First-principles data

## layer of atomically adsorbed phosphorus on the (110) face of tetragonal MoSi2 terminated by molybdenum and silicon, periodic surface cell of 1.25 square nanometres
RPBE//rev-vdW-DF2 results
remark: not checked against measurements; at best metastable in rev-vdW-DF2
mean formation energy per adsorbate at 16.8 per nm², against PH3(g) and H2(g): 0.06 eV

## alpha-quartz SiO2 (P3221), Ge on Si's site next to P on Si's site, charge 0, spin 1/2, about C1 symmetry, nucleus: Ge with 4 O at 1.78 to 2.12 Å, part of the defect and with the most spin
r2SCAN on HSE06 geometries results
remark: this charge is never the stable one; the isotropic part lacks core polarization
⁷³Ge Fermi contact hyperfine interaction: -866 MHz
anisotropic ⁷³Ge hyperfine coupling constant b (A∥ = a + 2b): -15.1 MHz